Computed values

[r²SCAN+rVV10] TlGdS2 (space group R-3m), for T = 300 K: frequency below which heat is carried (50%) = 62 cm-1, frequency below which heat is carried (90%) = 127 cm-1